DFT results

Compound  Symmetry  System  Functional  Remark  Result
(11-20)-oriented ordered AgTa0.5Nb0.5O3 surface  #148  5.5 Å film  PBEsol  -  mean distance to the nearest neighbour 1.925 Å; distance between the film's outermost nuclei 5.002 Å; shortest distance between two atoms 1.816 Å
(001)-oriented tetragonal scheelite bismuth vanadate surface  #88  8.8 Å film  PBE  -  mean distance to the nearest neighbour 1.841 Å; distance between the film's outermost nuclei 7.599 Å; shortest distance between two atoms 1.682 Å
(11-20)-oriented ordered Mg0.8Cd0.2Se surface  #160  4.3 Å film  PBE  -  mean distance to the nearest neighbour 2.522 Å; distance between the film's outermost nuclei 2.709 Å; shortest distance between two atoms 2.510 Å
(010)-oriented ordered Hf0.5Ti0.5Si surface  #26  15.4 Å film  PBE  -  mean distance to the nearest neighbour 2.523 Å; distance between the film's outermost nuclei 14.47 Å; shortest distance between two atoms 2.389 Å
(11-20)-oriented AlGaO3 surface  #161  7.3 Å film  PBEsol  -  mean distance to the nearest neighbour 1.846 Å; distance between the film's outermost nuclei 6.850 Å; shortest distance between two atoms 1.759 Å
(100)-oriented SnNi2Sc2 surface  #127  10.5 Å film  PBEsol  -  mean distance to the nearest neighbour 2.559 Å; distance between the film's outermost nuclei 9.051 Å; shortest distance between two atoms 2.446 Å
(11-20)-oriented WZrN2 surface  #187  3.7 Å film  PBE  -  mean distance to the nearest neighbour 2.046 Å; distance between the film's outermost nuclei 2.418 Å; shortest distance between two atoms 2.039 Å
WMo  Cmmm  (100) surface, 7.9 Å film  PBE  -  mean distance to the nearest neighbour 2.663 Å; distance between the film's outermost nuclei 6.076 Å; shortest distance between two atoms 2.628 Å
ZrBr  R-3m  sheet, 1 layer  PBE+D3(BJ)  -  mean distance to the nearest neighbour 2.768 Å; height between the outermost atoms 6.131 Å; lattice constant a 3.491 Å
GeSiO4  P-421m  (100) surface, 4.4 Å film  PBE  -  mean distance to the nearest neighbour 1.681 Å; distance between the film's outermost nuclei 3.815 Å; shortest distance between two atoms 1.632 Å
(11-20)-oriented TiP-type zirconium monoarsenide surface  -  9.5 Å film  PBEsol  -  mean distance to the nearest neighbour 2.614 Å; distance between the film's outermost nuclei 8.042 Å; shortest distance between two atoms 2.547 Å
(10-10)-oriented hexagonal close-packed osmium surface  -  7.1 Å film  PBEsol  -  mean distance to the nearest neighbour 2.635 Å; distance between the film's outermost nuclei 5.247 Å; shortest distance between two atoms 2.631 Å
(110)-oriented chalcopyrite silver indium selenide surface  #122  8.6 Å film  r2SCAN  -  mean distance to the nearest neighbour 2.565 Å; distance between the film's outermost nuclei 7.502 Å; shortest distance between two atoms 2.496 Å
(010)-oriented tantalum pentoxide surface  #65  6.5 Å film  PBEsol  -  mean distance to the nearest neighbour 1.926 Å; distance between the film's outermost nuclei 4.523 Å; shortest distance between two atoms 1.879 Å
(010)-oriented disilicon dinitride oxide surface  #36  11.0 Å film  PBEsol  -  mean distance to the nearest neighbour 1.655 Å; distance between the film's outermost nuclei 9.733 Å; shortest distance between two atoms 1.610 Å
(100)-oriented PdSeS surface  #29  11.5 Å film  PBEsol  -  mean distance to the nearest neighbour 2.272 Å; distance between the film's outermost nuclei 10.29 Å; shortest distance between two atoms 2.227 Å
BiPb  -  (110)-oriented slab, about 12 Å thick ({100} on the underlying cubic axes), with Zn for the outermost Pb  PBEsol  -  mean distance to the nearest neighbour 3.231 Å; height between the outermost atoms 9.145 Å; distance from a replaced site to the nearest atom of the rest of the film 3.120 Å
(110)-oriented InBTeF4 surface  #216  5.4 Å film  PBE  doubtful: the cells may differ in a second way, such as a distortion that only some of them made, so their differences needn't come from the stated change  mean distance to the nearest neighbour 1.769 Å; distance between the film's outermost nuclei 7.947 Å; shortest distance between two atoms 1.349 Å
ordered Hf0.25Zr0.5Ti0.25S2  #38  freestanding sheet, 1 layer  PBE+D3(BJ)  -  mean distance to the nearest neighbour 2.426 Å; height between the outermost atoms 5.840 Å; lattice constant a 3.580 Å; lattice constant b 9.896 Å
Ni2Al5  R-3m  (11-20) surface, 7.0 Å film  LDA  -  mean distance to the nearest neighbour 2.406 Å; distance between the film's outermost nuclei 5.655 Å; shortest distance between two atoms 2.284 Å
Zr2HfSe6  #148  freestanding sheet, 1 layer  r²SCAN+D3(BJ)  -  mean distance to the nearest neighbour 2.676 Å; height between the outermost atoms 3.125 Å; lattice constant a 6.552 Å
MnP-type NiSi  Pnma  (001) surface, 11.0 Å film  PBEsol  -  mean distance to the nearest neighbour 2.258 Å; distance between the film's outermost nuclei 9.557 Å; shortest distance between two atoms 2.222 Å
romarchite (tin monoxide)  -  freestanding sheet, 4 layers  PBE+D3(BJ)  -  mean distance to the nearest neighbour 2.246 Å; height between the outermost atoms 16.66 Å; mean spacing of the layers 4.773 Å
Zr3WRu2Si3  Amm2  (010) surface, 5.9 Å film  PBE  -  mean distance to the nearest neighbour 2.567 Å; distance between the film's outermost nuclei 4.503 Å; shortest distance between two atoms 2.411 Å